Computed values

(010) surface of YF₃, top Y atom (originally bonded to 8 F) carrying 2 NH3, 1.66 nm² cell by r2SCAN+rVV10 (remark: a state may be metastable) -> Bader charge q of the yttrium atom 2.40 e, combined Bader charge of the ligands 0.13 e, outward atomic displacement of Y 0.94 Å, length of the shortest bond between Y and a surface atom 2.21 Å, Nb(Y–surface), remaining 5
wurtzite CdS (P63mc), Y on Cd's site by r2SCAN+rVV10 -> Bader charge of the Y atom in charge state +1 2.02 e
O₃W (P2₁/c), Y atom occupying a W lattice site (Y_W) by r²SCAN (remark: this charge state isn't settled) -> Bader charge of the Y atom in charge state -1 2.32 e, Bader charge of the Y atom in charge state -3 2.29 e
alpha-As₂Te₃ (C2/m), Y atom occupying an As lattice site (Y_As), on the 4i site with 3 Te neighbours at a mean 2.67 Å by r2SCAN+rVV10 -> Bader charge of the Y atom in charge state 0 1.78 e
Y₂O₃(111) (bixbyite, Ia-3, fluorinated surface, 3.1 F/nm²), top Y atom (originally bonded to 3 O and 3 F) carrying 3 CH3 (the surface has 3 F fewer), 1.94 nm² cell by r2SCAN+rVV10 (remark: a state may be metastable) -> Bader charge q of the yttrium atom 2.15 e, combined Bader charge of the ligands -2.25 e, outward atomic displacement of Y 0.03 Å, length of the shortest bond between Y and a surface atom 2.18 Å, Nb(Y–surface), remaining 3